compound  space group  case  method  remark  result
M'-YTaO4(010) surface  P2/c, no. 13  11.1 Å film  SevenNet-l3i5 (machine-learned potential)  -  surface energy 0.6 J/m²
ordered MnGa0.5Al0.5(110) surface  Pmmm, no. 47  10.9 Å film  PW91  -  work function 4.4 eV
ZrSnS4 (zirconium tin sulfide)  -  thin (110)-oriented layer, about 8 Å thick ({100} on the underlying cubic axes), with Se for the outermost S  DFT (PBEsol)  -  ionization potential 6.1 eV
BaMnGe (barium manganese germanide)  P4/nmm, no. 129  (100) facet, 9.9 Å film  DFT (r2SCAN)  doubtful: this method may have relaxed the cell to another structure than the given one  density of states within about 0.2 eV of the Fermi level 0.560 states/eV per atom; spin polarisation near the Fermi level 1.89 %; largest spin moment on one atom 2.669 μB
BaCl2 (barium chloride)  -  thin (110)-oriented layer, about 10 Å thick, with Pb for the outermost Ba  HSE06@PBE  -  ionization potential 7.8 eV
ordered W0.5Mo0.5Se1.75Te0.25  P3m1, no. 156  bismuth atom occupying a molybdenum lattice site (next to 6 Se), 1 in 6  DFT-LDA  doubtful  net spin moment of the cell 0.000 μB; largest spin moment on one atom 0.000 μB
CuAl2-type CrSb2  I4/mcm  (101) surface, 6.5 Å film  MACE-MPA-0 (machine-learned potential)  -  surface energy 0.5 J/m²
Bi3SbS6  Cm, no. 8  -  rev-vdW-DF2  -  hole mass (harmonic mean over directions) 0.944 m_e
intermetallic MnCoCuAl  P4mm, no. 99  -  SevenNet-l3i5 (machine-learned potential)  not the ground state  volume 12 Å³ per atom
beta-GaS  -  2D sheet, 2 layers  PBE+D3(BJ)  -  electron affinity 3.8 eV
Ga3AlPAs3  R3m  (11-20) surface, 4.0 Å film  DFT (PBEsol)  -  calculated band gap 1.7 eV
ordered Ga0.75Al0.25As0.75Sb0.25  Cm, no. 8  -  DFT (PBEsol)  -  calculated smallest direct gap 0.354 eV
ordered Al0.4Ga0.6As  Cm, no. 8  titanium atom occupying an aluminum lattice site (site 2 of 2), 1 in 6  DFT (PBE)  doubtful: the moment doesn't fit the electron count, so bands are partly filled on this k-mesh  net spin moment of the cell 0.892 μB; largest spin moment on one atom 0.607 μB
CuInS2  P63/mmc  Ge substituting for In, 1 in 8  SCAN  -  calculated gap between filled and empty levels 0.000 eV
Li2Si (lithium silicide)  R-3m, no. 166  neutral silicon-on-lithium antisite defect (11-fold site), 24-atom cell, Si-rich  DFT (PBE)  -  formation energy 0.8 eV
α-Al2O3  R-3c  N substituting for O, 1 in 24  DFT (PBEsol)  -  net spin moment of the cell 0.999 μB; largest spin moment on one atom 0.506 μB